{"formula": "δ-MoN", "sg": "P63mc", "case": "at 15 GPa", "xc": "LDA (VWN)", "density of states within about 0.4 eV of the Fermi energy [states/eV per atom]": 0.388}
{"formula": "Ni5Cu4Bi2Sb", "sg": "P3m1", "case": "cell parameters taken from Ni5Cu4Sn2Sb", "xc": "r²SCAN", "mean nearest-neighbor separation [Å]": 2.522, "mean distance between the Bi site and its first-shell neighbors [Å]": 2.706}
{"formula": "Ti2Ag3", "sg": "I4/mmm", "case": "under 15 GPa pressure", "xc": "GGA-PBEsol", "volume [A^3/atom]": 15.1}
{"formula": "Si4H11NO2Te", "sg": "Pmn2_1", "xc": "TASK", "calculated min. direct gap [eV]": 3.778}
{"formula": "C18H10Cl2O2S2", "sg": "P-1", "case": "under 3 GPa pressure", "xc": "rVV10", "remark": "doubtful", "electron effective mass m* [m0]": 4.42}
{"formula": "GaBN2", "sg": "P-6m2", "case": "at 1 GPa", "xc": "r2SCAN+D3(BJ)", "electron effective mass m* [m0]": 0.57}
{"formula": "AlB5N6", "sg": "P3m1", "case": "(10-10) in-plane biaxial strain of -2.4%", "xc": "r²SCAN", "volume [A^3/atom]": 6.4}
{"formula": "Ca2ScAgS4", "sg": "P2/m", "xc": "GLLB-SC", "remark": "doubtful", "electron effective mass m* [m0]": 0.64}